Calculated properties

amorphous InGaZnO4, Zn atom (bonded to 5 O; 3.36 Å from the defect) at interstitial H (charge -1; as H on metal; nearest metals Zn at 1.7 Å, In at 1.9 Å, Zn at 2.6 Å, Zn at 3.4 Å and Ga at 3.4 Å); r2SCAN (remark: not checked against measurements; a learned potential made the glass; usually not the lowest form at this charge; without the cell's charged background, about 0.2 eV higher per unit of positive charge; with the core hole its sign may differ); initial-state Zn 1s core-level shift (CLS) from the mean Zn binding energy in the defect-free film: 0.04 eV; Zn 1s BE shift (initial state only, same atom, defective minus pristine): 0.02 eV
amorphous indium gallium zinc oxide with an atomic ratio of In:Ga:Zn = 2:1:3, Zn atom (bonded to 5 O; to 4 O without the defect; 3.00 Å from the defect) at interstitial H (charge -1; as a hydroxyl; nearest metals Zn at 2.3 Å, Zn at 2.4 Å, Zn at 2.5 Å, In at 2.5 Å and Zn at 2.7 Å); r2SCAN (remark: not checked against measurements; a learned potential made the glass; it may ionize in a larger cell; metals trap two of the electrons, and in HSE06 such forms are almost never as stable as charge +1; includes a lasting rearrangement of the glass; without the cell's charged background, about 0.2 eV higher per unit of positive charge; with the core hole its sign may differ); initial-state Zn 1s core-level shift (CLS) from the mean Zn binding energy in the defect-free film: 0.00 eV; Zn 1s BE shift (initial state only, same atom, defective minus pristine): -0.26 eV
amorphous Ga-Zn mixed oxide with a molar Ga-to-Zn ratio of 1:5, Zn atom (bonded to 5 O; 3.78 Å from the defect) at an O vacancy (charge 0; the missing O was bonded to 4 Zn; nearest metals Zn at 1.4 Å, Zn at 1.9 Å, Zn at 1.9 Å, Ga at 3.3 Å and Zn at 3.5 Å); r2SCAN (remark: not checked against measurements; a learned potential made the glass; with the core hole its sign may differ); initial-state Zn 1s core-level shift (CLS) from the mean Zn binding energy in the defect-free film: -0.30 eV; Zn 1s BE shift (initial state only, same atom, defective minus pristine): -0.17 eV
amorphous indium gallium zinc oxide with an atomic ratio of In:Ga:Zn = 4:2:3, Zn atom (bonded to 5 O; 2.38 Å from the defect) at interstitial H (charge +1; as a hydroxyl; nearest metals Zn at 2.4 Å, In at 2.5 Å, Zn at 2.5 Å, In at 2.6 Å and In at 2.6 Å); r2SCAN (remark: not checked against measurements; a learned potential made the glass; without the cell's charged background, about 0.2 eV higher per unit of positive charge; with the core hole its sign may differ); initial-state Zn 1s core-level shift (CLS) from the mean Zn binding energy in the defect-free film: 0.14 eV; Zn 1s BE shift (initial state only, same atom, defective minus pristine): 0.25 eV
amorphous indium gallium zinc oxide with an atomic ratio of In:Ga:Zn = 1:1:4, Zn atom (neighbours O at 1.91, 1.93, 2.06, 2.24 and 2.25 Å; nearest metal Ga at 2.87 Å; 2.76 Å from the defect) at interstitial H (charge +1; as a hydroxyl; nearest metals Zn at 2.3 Å, Ga at 2.4 Å, Ga at 2.7 Å, Zn at 2.8 Å and Zn at 3.2 Å); r2SCAN (remark: not checked against measurements; a learned potential made the glass; includes a lasting rearrangement of the glass; without the cell's charged background, about 0.2 eV higher per unit of positive charge; with the core hole its sign may differ); initial-state Zn 1s core-level shift (CLS) from the mean Zn binding energy in the defect-free film: -0.06 eV; Zn 1s BE shift (initial state only, same atom, defective minus pristine): 0.51 eV
amorphous indium gallium zinc oxide with an atomic ratio of In:Ga:Zn = 1:2:1, Zn atom (bonded to 3 O and 1 H; to 4 O without the defect; 1.71 Å from the defect) at an O vacancy holding one H (charge -1; as H on metal; the missing O was bonded to 1 Ga and 3 Zn; nearest metals Zn at 1.7 Å, Zn at 1.8 Å, Zn at 2.3 Å, Ga at 2.8 Å and In at 3.5 Å); r2SCAN (remark: not checked against measurements; a learned potential made the glass; metals trap two of the electrons, and in HSE06 such forms are almost never as stable as charge +1; without the cell's charged background, about 0.2 eV higher per unit of positive charge; with the core hole its sign may differ); initial-state Zn 1s core-level shift (CLS) from the mean Zn binding energy in the defect-free film: 0.40 eV; Zn 1s BE shift (initial state only, same atom, defective minus pristine): 0.62 eV
amorphous In-Ga-Zn oxide (In:Ga:Zn = 10:1:1), Zn atom (bonded to 4 O; 3.22 Å from the defect) at an O vacancy (charge 0; the missing O was bonded to 3 In; nearest metals In at 2.0 Å, In at 2.1 Å, In at 2.3 Å, In at 2.9 Å and Zn at 3.2 Å); r2SCAN (remark: not checked against measurements; a learned potential made the glass; it may ionize in a larger cell; with the core hole its sign may differ); initial-state Zn 1s core-level shift (CLS) from the mean Zn binding energy in the defect-free film: -0.05 eV; Zn 1s BE shift (initial state only, same atom, defective minus pristine): 0.12 eV
amorphous indium gallium zinc oxide with an atomic ratio of In:Ga:Zn = 1:4:1, Zn atom (bonded to 4 O; 2.61 Å from the defect) at an O vacancy holding two H (charge +2; as one H on metal and a hydroxyl; the missing O was bonded to 3 Ga; nearest metals Ga at 1.8 Å, Ga at 2.4 Å, Ga at 2.8 Å, Ga at 2.9 Å and Ga at 3.1 Å); r2SCAN (remark: not checked against measurements; a learned potential made the glass; without the cell's charged background, about 0.2 eV higher per unit of positive charge; with the core hole its sign may differ); initial-state Zn 1s core-level shift (CLS) from the mean Zn binding energy in the defect-free film: 0.22 eV; Zn 1s BE shift (initial state only, same atom, defective minus pristine): 0.01 eV
amorphous indium gallium zinc oxide with an atomic ratio of In:Ga:Zn = 1:3:6, Zn atom (bonded to 3 O; to 4 O without the defect; 2.61 Å from the defect) at an O vacancy holding one H (charge -1; as H on metal; the missing O was bonded to 1 Ga and 3 Zn; nearest metals Ga at 1.8 Å, Zn at 1.9 Å, Zn at 2.2 Å, Zn at 2.6 Å and Zn at 3.3 Å); r2SCAN (remark: not checked against measurements; a learned potential made the glass; metals trap two of the electrons, and in HSE06 such forms are almost never as stable as charge +1; without the cell's charged background, about 0.2 eV higher per unit of positive charge; with the core hole its sign may differ); initial-state Zn 1s core-level shift (CLS) from the mean Zn binding energy in the defect-free film: 0.84 eV; Zn 1s BE shift (initial state only, same atom, defective minus pristine): 0.81 eV
amorphous indium gallium zinc oxide with an atomic ratio of In:Ga:Zn = 5:1:6, Zn atom (bonded to 3 O; 3.04 Å from the defect) at an O vacancy holding one H (charge -1; as H on metal; the missing O was bonded to 1 In, 1 Ga and 1 Zn; nearest metals Ga at 1.8 Å, Zn at 2.1 Å, In at 2.7 Å, In at 3.0 Å and Zn at 3.0 Å); r2SCAN (remark: not checked against measurements; a learned potential made the glass; it may ionize in a larger cell; metals trap two of the electrons, and in HSE06 such forms are almost never as stable as charge +1; includes a lasting rearrangement of the glass; without the cell's charged background, about 0.2 eV higher per unit of positive charge; with the core hole its sign may differ); initial-state Zn 1s core-level shift (CLS) from the mean Zn binding energy in the defect-free film: 0.47 eV; Zn 1s BE shift (initial state only, same atom, defective minus pristine): -0.14 eV
amorphous Ga-Zn mixed oxide with a molar Ga-to-Zn ratio of 2:1, Zn atom (bonded to 4 O; 2.94 Å from the defect) at interstitial H (charge -1; as a hydroxyl; nearest metals Ga at 2.4 Å, Zn at 2.4 Å, Ga at 2.7 Å, Ga at 2.9 Å and Ga at 2.9 Å); r2SCAN (remark: not checked against measurements; a learned potential made the glass; metals trap two of the electrons, and in HSE06 such forms are almost never as stable as charge +1; includes a lasting rearrangement of the glass; without the cell's charged background, about 0.2 eV higher per unit of positive charge; with the core hole its sign may differ); initial-state Zn 1s core-level shift (CLS) from the mean Zn binding energy in the defect-free film: 0.26 eV; Zn 1s BE shift (initial state only, same atom, defective minus pristine): 0.65 eV
amorphous In-Zn mixed oxide with a molar In-to-Zn ratio of 1:2, Zn atom (bonded to 4 O; 3.78 Å from the defect) at an O vacancy (charge 0; the missing O was bonded to 2 In and 2 Zn; nearest metals Zn at 1.7 Å, In at 1.8 Å, In at 2.1 Å, Zn at 2.9 Å and Zn at 3.5 Å); r2SCAN (remark: not checked against measurements; a learned potential made the glass; it may ionize in a larger cell; with the core hole its sign may differ); initial-state Zn 1s core-level shift (CLS) from the mean Zn binding energy in the defect-free film: -0.04 eV; Zn 1s BE shift (initial state only, same atom, defective minus pristine): -0.08 eV